## tetragonal PbTiO3 [P4mm], neutral O vacancy (1-fold site), 30-atom cell, from the pure elements
DFT (r2SCAN) results
formation energy: 5.52 eV

## Nb2AsPO10 [No. 115]
DFT (PBE) results
mean electron effective mass: 1.50 m_e

## Ta3Ge4Si2 [No. 5]
DFT (LDA) results
density of states within about 0.2 eV of the Fermi level: 0.386 states/eV per atom

## Sc2TaNbO8 [No. 3], neutral Cu interstitial defect (Cu_i), relative to the pure elements, supercell of 24 atoms
r²SCAN+D3(BJ) results
remark: doubtful: it includes the strain energy of another functional's geometry
formation energy: 3.76 eV

## SiCO4(110) surface [No. 20], 4.4 Å thick layer
DFT (PBEsol) results
ionization energy: 8.58 eV

## Ta2PdSe6 [C2/m]
rev-vdW-DF2 results
density of states within about 0.2 eV of the Fermi level: 0.158 states/eV per atom

## Ag2ZnSnO4 [No. 164], Mg-on-Ag substitution (Mg_Ag), 12.5% Mg substitution
DFT (PBEsol) results
remark: doubtful: the average over energy may be far from the value at the Fermi level itself, and can even change the other way
density of states within about 0.4 eV of the Fermi level: 0.358 states/eV per atom

## dhcp Co(0001) surface [No. 194], 13.9 Å thick layer
DFT (PBEsol) results
density of states within about 0.2 eV of the Fermi level: 0.855 states/eV per atom
spin polarisation near the Fermi level: -64.11 %
largest spin moment on one atom: 1.762 μB